- amorphous InGaZnO$_{4}$ with a low mass density of 5.53 g cm⁻³, O atom (of a hydroxyl; neighbours In at 2.10 Å (which has 5 O), In at 2.10 Å (6 O); H at 0.990 Å; 0.99 Å from the defect) at interstitial H (charge +1; as a hydroxyl; nearest metals Ga at 2.5 Å, In at 2.7 Å, In at 2.7 Å, In at 2.8 Å and Zn at 3.1 Å): HSE06 ΔSCF on r2SCAN geometries (remark: a learned potential made the glass; without the cell's charged background, about 0.2 eV higher per unit of positive charge) oxygen 1s core-level binding energy minus its mean value in the film without defects 0.89 eV
- α-cristobalite SiO2(101) with 4.9 single silanols per nm², O atom (in C4H8O; bonded to C, and to Si of the surface) of reacted butanal (turned into C4H9O2 (with OH from the slab, on Si)), coverage 0.61 per nm²: r2SCAN ΔSCF on r2SCAN+rVV10 geometries (remark: not checked against measurements; other products may be lower) core-level O 1s binding-energy shift (relative to O bonded to C in gaseous butanal) -0.42 eV, initial-state part of the O 1s shift (relative to O bonded to C in gaseous butanal) 0.65 eV, final-state (screening) part of the O 1s shift (relative to O bonded to C in gaseous butanal) -1.07 eV
- alpha-Al$_{2}$O$_{3}$ [R$\bar{3}$c], C$_{\mathrm{O}}$ defect, charge -2, atom: O with 3 Al at 1.77 to 1.85 Å, 2.1 Å from the defect: HSE06 ΔSCF on r2SCAN geometries (remark: such values missed their lab check) ΔBE(O 1s) vs. defect-free bulk -1.75 eV
- HfSiO$_{4}$-covered Si(001), O atom (bonded to 2 Si at 1.60 Å with an angle of 161°; 6.9 Å into the amorphous HfSiO4 from the interface) in a stack: r2SCAN ΔSCF on HSE06 geometries (remark: atoms' shifts narrowly missed their lab check; one small model of the interface) core-level shift (CLS) of O 1s from its mean binding energy at interior sites of the amorphous HfSiO$_{4}$ 0.91 eV
- diamond-cubic Ge [Fd-3m], B on Ge's site next to interstitial O, at the measured lattice, charge -1, atom: O with 1 B at 1.37 Å and 1 Ge at 1.79 Å, part of the defect: r2SCAN ΔSCF (remark: such values missed their lab check; one k-point can split like atoms by about 0.3 eV) O 1s core-level binding energy shift relative to interstitial O in charge state 0 0.31 eV, O 1s initial-state CLS vs. O_i (q = 0) 0.05 eV, O 1s XPS shift due to final-state effects (referenced to interstitial oxygen in the 0 charge state) 0.26 eV
- Hf$_{0.5}$Zr$_{0.5}$O$_{2}$ (orthorhombic, (100) orientation) on SiO$_{2}$ (amorphous), O atom (bonded to 2 Zr at 2.06 to 2.23 Å and 2 Hf at 2.26 to 2.35 Å; 2.2 Å from the defect's centre; 2.4 Å into the orthorhombic Hf0.5Zr0.5O2 from the interface) at an O vacancy (charge +1; spin moment 1 μB; 3.0 Å into the orthorhombic Hf0.5Zr0.5O2 from the interface) in a stack: PBEsol ΔSCF on HSE06 geometries (remark: atoms' shifts narrowly missed their lab check; one small model of the interface; the alloy is an ordered stand-in; the mean of any spin-split line) core-level O 1s binding-energy shift (relative to the mean line inside the orthorhombic Hf0.5Zr0.5O2 without the defect) 0.37 eV